First-principles data

## monoclinic As1 Cu1 Fe1 O5 [C2/c]
HSE06 results
max. atomic moment: 4.06 Bohr magnetons
magnetic polarization J: 0.00 T